Simulation summary

| Compound | System | Method | Result |
|---|---|---|---|
| Ta substituting for Ru at the Σ5 (310)[001] symmetric tilt grain boundary in CsCl-type RuAl | 3.55 solute atoms per nm² | DFT (r2SCAN) | shortest Ta-Ru distance 2.53 Å; shortest Ta-Al distance 2.69 Å; shortest Ta-Ta distance 2.98 Å; expansion normal to the boundary, relative to the clean one 0.19 Å |
| Ta at the Σ7 (21-30)[0001] symmetric tilt grain boundary in hcp Ru | substituting for Ru, 3.28 solute atoms per nm² | DFT (r2SCAN) | shortest Ta-Ru distance 2.68 Å; Bader charge of the Ta solute 1.40 e; expansion normal to the boundary, relative to the clean one 0.06 Å |